Computed values

At the r2SCAN+rVV10 level, GaPbCsTe<sub>3</sub> [Cmcm] shows an EFG tensor eigenvalue V<sub>zz</sub> for Ga of -6.52 ×10²¹ V/m², a Ga quadrupolar asymmetry parameter η<sub>Q</sub> of 0.42, a modulus of the gallium nuclear quadrupole coupling e²Qq/h of 27.0 MHz and a max. NQR freq. (Ga) of 13.9 MHz.
According to r2SCAN+rVV10, Mg<sub>2</sub>BaAs<sub>2</sub> [Pnma] has a ΔH<sub>f</sub> of -1.12 eV atom⁻¹.
According to r²SCAN, Na2CdIrF8 [Cmmm] has a ΔH<sub>f</sub> of -2.33 eV atom⁻¹.
At the r2SCAN+rVV10 level, Sn2Se3S [Pmn21] shows a calculated smallest direct band-gap energy E<sub>g</sub>,dir of 0.94 eV and a calculated band gap with SOC of 0.81 eV.
According to r²SCAN, Cs4U2V2O13 [Pmmn] has a nearest-neighbour V–O distance of 1.64 Å, a nearest-neighbour U–O distance of 1.85 Å and a nearest-neighbour Cs–O distance of 3.10 Å.
According to r2SCAN+rVV10, Mo<sub>3</sub>WSe<sub>4</sub>S<sub>4</sub> [P-6m2] has a mean net atomic charge of W from Bader analysis of 1.15 e, a mean net atomic charge of Mo from Bader analysis of 1.23 e, a mean net atomic charge of Se from Bader analysis of -0.54 e and a mean net atomic charge of S from Bader analysis of -0.67 e.
According to r2SCAN+rVV10, La<sub>2</sub>OSe<sub>2</sub> [Cmc2<sub>1</sub>] has a hole effective mass along the c axis of 0.98 m_e, a hole eff. mass (b direction) of 3.1 m_e and a m<sub>h</sub>* along a of 4.6 m_e.
At the r2SCAN+U level, nickel antimonate (NiSb<sub>2</sub>O<sub>6</sub>) [P321] shows an E above hull of 60 meV atom⁻¹, a density ρ of 6.80 g/cm3 and a DFT+SOC formation energy of -1.549 eV atom⁻¹.
According to r²SCAN, Nb3Rh3Ir2 [Pmmm] has an electronic density of states N(E<sub>F</sub>) with SO coupling of 0.77 per eV per atom and an atomisation energy per atom including spin-orbit effects of 6.51 eV atom⁻¹.
At the r²SCAN level, Zn<sub>3</sub>Ir<sub>2</sub>Ca<sub>3</sub> [Cmcm] shows a reflectance (λ = 450 nm) of 55 %, a reflectance (λ = 550 nm) of 55 %, a reflectance (λ = 633 nm) of 54 % and a reflectance (λ = 650 nm) of 54 %.
At the r²SCAN level, Sn<sub>3</sub>Mg<sub>2</sub>La<sub>2</sub> [C2/m] shows an electronic DOS at the Fermi energy of 0.46 per eV per atom.
According to r²SCAN, Au<sub>7</sub>Ag<sub>2</sub>Pd<sub>2</sub> [Immm] has a Drude plasma energy ħΩ_p of 5.53 eV, an rms Fermi velocity ⟨v_F²⟩^(1/2) of 8.56 ×10⁵ m/s, a ρ<sub>0λ</sub> product of 14.3 ×10⁻¹⁶ Ω m², an ω<sub>p</sub>,min of 5.07 eV, a maximum plasma frequency of 5.82 eV and a ρλ product along the best axis of 13.0 ×10⁻¹⁶ Ω m².
At the r2SCAN+rVV10 level, Bi3Sb [R3m] shows an electronic density of states N(E<sub>F</sub>) with SO coupling of 0.06 per eV per atom.
According to r²SCAN, WNb<sub>3</sub>S<sub>6</sub> [P6<sub>3</sub>22] has a nearest-neighbour W–S distance of 2.42 Å and a nearest-neighbour Nb–S distance of 2.48 Å.
According to r2SCAN+U, ULiKBr<sub>6</sub> [P-31c] has an electron density-of-states effective mass of 14 m_e, an effective density of states in the conduction band at 300 K of 1.3e+21 cm⁻³, an E(next same-spin CB) − E(lowest CB) of 0.00 eV, an energy separation to the opposite-spin conduction band minimum of 1.01 eV, a hole effective mass of 18 m_e and a valence-band density-of-states effective mass of 13 m_e.
At the r²SCAN level, WLu<sub>2</sub>O<sub>6</sub> [P2/c] shows a CBM effective mass of 4.30 m_e.